DFT (PBEsol) run on (100)-oriented Y4SiAs2Se surface (I-4m2, no. 119), 8.6 Å thick layer finished: WF = 3.8 eV
HSE06 hybrid DFT run on (100)-oriented PoGa2Se4 surface (I4/m, no. 87), 3.8 Å thick layer finished: WF = 6.3 eV
r2SCAN meta-GGA run on AuAgCa2As2, thin (11-20)-oriented layer, ≈9 Å thick, Ag → Hg substitution at the outermost Ag sites finished: WF = 4.4 eV
r2SCAN+SOC run on (110)-oriented RuTa5 surface (P4/mmm, no. 123), 9.1 Å thick layer finished: WF = 4.7 eV
SOGGA run on (010)-oriented AlGa2Sr2 surface (C2/m, no. 12), 6.9 Å thick layer finished: WF = 3.0 eV
DFT (PBEsol) run on Mo2Cr (P-3m1), (0001) surface, 7.9 Å film finished: WF = 4.0 eV
DFT (PBEsol) run on AuPtFe2, thin (110)-oriented layer, ≈8 Å thick, Au → Cu substitution at the outermost Au sites finished: WF = 4.8 eV
HSE06 hybrid DFT run on Ta3Ru4Al (R-3m), (11-20) surface, 10.9 Å film finished: WF = 4.8 eV